- amorphous Si3N4 with 4.3 NH2 and 4.3 NH per nm², reaction [C2F3O2]* + HfCl4 → Cl* + [C2F3O2]HfCl3 at a full inhibitor layer of CF3COOH (bound by CF3COOH + NH2* → C2O2F3* + NH3; 3.4 per nm²), 1.16 nm² cell, gas at 10 Pa: transition-state theory on HSE06-D3(BJ)//r2SCAN+rVV10 (remark: not checked against measurements; its edge-sharing tetrahedra may be unusually reactive; one patch of a glass that a learned potential made; the slab has a lower form; with estimated vibrations) decadic logarithm of the rate coefficient in s⁻¹ for reaction out of the adsorbed state at 250 °C -6.8
- isolated neutral K–Pd diatomic system, lowest electronic state found, relative to the separated-atom limit: scalar-relativistic LDA (remark: not checked against measurements) V(r = 0.6 Å) 890.8 eV, V(r = 0.7 Å) 525.2 eV, V(r = 0.8 Å) 306.0 eV, V(r = 0.9 Å) 182.9 eV, V(r = 1 Å) 112.8 eV, V(r = 1.1 Å) 70.97 eV
- clean C54-TiSi2(001), (cyclopentadienyl)tris(dimethylamido)hafnium adsorbed, 1.57 nm² surface unit cell: transition-state theory on r2SCAN+rVV10 (remark: not checked against measurements; the adsorbed molecule has a nearly broken bond; the slab has a lower form) Arrhenius activation energy for molecular desorption (250 °C) 2.26 eV, log10 of the prefactor of molecular desorption in s⁻¹ at 250 °C 22.0, log10 of the molecular desorption rate constant in s⁻¹ at 150 °C -4.9, log10 of the molecular desorption rate constant in s⁻¹ at 250 °C 0.3, log10 of the molecular desorption rate constant in s⁻¹ at 350 °C 3.7, log10 of the molecular desorption rate constant in s⁻¹ at 450 °C 6.2
- surface reaction CHNC(CH3)NC(ads) + O(ads) → CNC(CH3)NC(ads) + OH(ads) on Co(0001): rev-vdW-DF2 (remark: not checked against measurements) Δ_rE for separately adsorbed species -0.24 eV
- surface reaction C2H4(ads) + O(ads) → CH2CH(ads) + OH(ads) on Mo(321): r2SCAN+rVV10//rev-vdW-DF2 (remark: not checked against measurements) Δ_rE for separately adsorbed species 0.29 eV
- isolated neutral Pd–Lu diatomic system, lowest electronic state found, relative to the separated-atom limit: scalar-relativistic LDA (remark: not checked against measurements) V(r = 1.4 Å) 27.53 eV, V(r = 1.5 Å) 14.93 eV, V(r = 1.6 Å) 7.016 eV, V(r = 1.8 Å) -0.927 eV, V(r = 2 Å) -3.789 eV, V(r = 2.2 Å) -4.577 eV
- RuAl (Pm-3m), free-standing 1.12 nm thick (111) film, 13 atomic layers, Al-terminated on both sides, ordered Cl adlayer of 6.5 atoms/nm² on the top surface, T = 300 K, transport along [1-21]: PBEsol on rescaled r2SCAN geometries (remark: not checked against measurements) width-normalized ballistic conductance 11.8 G₀/nm, ballistic conductance per unit area 0.821 ×10¹⁵ S/m², ballistic conductance per area normalized to the bulk value 0.597, conductivity ratio σ/σ_bulk assuming equal, constant relaxation times 0.315, G_bal/G_bal,clean along the same crystal direction 1.10
- alpha-Al2O3, carbon on the oxygen site, charge +3, spin 1/2, about C1 symmetry, nucleus: O with 4 Al at 1.84 to 1.97 Å, 2.61 Å from the atom with the most spin: HSE06 ¹⁷O isotropic hyperfine coupling constant -10.5 MHz, anisotropic ¹⁷O hyperfine coupling constant b (A∥ = a + 2b) -5.20 MHz, C_Q(¹⁷O) 2.23 MHz, asymmetry of the EFG tensor 0.75, spin-up minus spin-down electron count in the atom's Voronoi cell 0.029 electrons, local s-channel spin population (PAW-sphere projection) 0.001 electrons